DFT results

formula	space group	functional	mean hole mass in r2SCAN [mₑ]	density-of-states mass of the electrons [mₑ]	electron mass in the lightest direction [mₑ]	electron mass in the heaviest direction [mₑ]	electrons' distance to the next band at their edge [eV]	density-of-states mass of the holes [mₑ]
InLuS₂	R3̄m	r²SCAN	0.31	1.91	0.68	0.99	0.52	0.38
BaHfN₂	P4/nmm	a calculation of effective masses (r2SCAN on HSE06's structure, without spin-orbit coupling)	0.79	1.04	0.23	24.51	0.05	3.02